Simulation summary

1. hexagonal Au1 In1 Nd1 [No. 189], (11-21) slab: r²SCAN meta-GGA (r2SCAN) adsorption energy for *H -0.60 eV, adsorption energy of CO calculated with the r²SCAN functional -1.15 eV, E_ads(H) − E_ads(CO) (r²SCAN) 0.55 eV